Simulation summary

Mg$_{7}$In$_{8}$CrF$_{40}$ (P$\bar{1}$, No. 2) by r²SCAN → volume 13 Å³ per atom
Tb$_{3}$Pt$_{4}$Si$_{4}$ (Immm, No. 71) by r²SCAN → volume 19 Å³ per atom
Cs$_{2}$MnF$_{8}$ (Pnma, No. 62) by r2SCAN+rVV10 → volume 17 Å³ per atom
La$_{5}$YS$_{8}$ (I$\bar{4}$, No. 82) by r2SCAN+rVV10 → volume 23 Å³ per atom
LiVP$_{4}$O$_{12}$·6H$_{2}$O (C2/c, No. 15) by r2SCAN+rVV10 → volume 9 Å³ per atom
Nd$_{5}$Ge$_{3}$N (P6$_{3}$/mcm, No. 193) by r²SCAN → volume 25 Å³ per atom
Ca$_{2}$Fe$_{2}$O$_{7}$ (Fd$\bar{3}$m, No. 227) by r²SCAN → volume 11 Å³ per atom
TaOs (Pm$\bar{3}$m, No. 221) by r²SCAN → volume 16 Å³ per atom
ScTi (P$\bar{6}$m2, No. 187) by r2SCAN+rVV10 → volume 21 Å³ per atom
Li7NbO6 (R3) by r²SCAN → volume 9 Å³ per atom
LaGeI (P-3m1) by rev-vdW-DF2 → volume 32 Å³ per atom
Mg$_{2}$ZnSeS$_{2}$ (Cmc2$_{1}$, No. 36) by r²SCAN → volume 23 Å³ per atom
BiSc$_{3}$Te$_{2}$ (Cmcm, No. 63) by r2SCAN+rVV10 → volume 26 Å³ per atom
MoMn$_{3}$B$_{4}$ (Pm, No. 6) by r²SCAN → volume 9 Å³ per atom
quaternary Heusler MnCoRhSn (F$\bar{4}$3m, No. 216) by r²SCAN → volume 14 Å³ per atom
TaBSe (R$\bar{3}$m, No. 166) by r2SCAN+D4 → volume 15 Å³ per atom
Ge$_{4}$Se$_{3}$S (P$\bar{1}$, No. 2) by r2SCAN+D4 → volume 23 Å³ per atom
half-Heusler YPdSb (F$\bar{4}$3m, No. 216) by r2SCAN+rVV10 → volume 23 Å³ per atom
Y$_{2}$CdIn (Fm$\bar{3}$m, No. 225) by r²SCAN → volume 26 Å³ per atom
SnSiO$_{3}$ (P2/c, No. 13) by r²SCAN → volume 15 Å³ per atom
triclinic ReSc$_{23}$Se$_{24}$S$_{24}$ (P1, no. 1) by r²SCAN → volume 21 Å³ per atom
K2GeSe3 (P-1) by r2SCAN+rVV10 → volume 31 Å³ per atom
Ni$_{2}$Ga$_{3}$Ge (R3m, No. 160) by r²SCAN → volume 15 Å³ per atom
Cs$_{2}$(OH)Cl (P2$_{1}$/m, No. 11) by r2SCAN+rVV10 → volume 25 Å³ per atom
PmAu$_{5}$ (F$\bar{4}$3m, No. 216) by r²SCAN → volume 20 Å³ per atom
PrThCo$_{4}$ (Pmmm, No. 47) by r²SCAN → volume 19 Å³ per atom
Ta$_{2}$Se$_{2}$S (P2$_{1}$/m, No. 11) by r²SCAN → volume 20 Å³ per atom
CuCd$_{2}$GaTe$_{4}$ (I$\bar{4}$, No. 82) by r2SCAN+rVV10 → volume 30 Å³ per atom
Zn$_{2}$Mn$_{3}$O$_{8}$ (C2/m, No. 12) by r²SCAN → volume 10 Å³ per atom
Ba$_{7}$La$_{16}$Cu$_{4}$CoPt$_{4}$O$_{40}$ (P1, No. 1) by HSE → volume 15 Å³ per atom
Mg$_{2}$Rh$_{3}$In (P$\bar{3}$m1, No. 164) by r²SCAN → volume 15 Å³ per atom
RuGa$_{2}$ (Fddd, No. 70) by r²SCAN → volume 14 Å³ per atom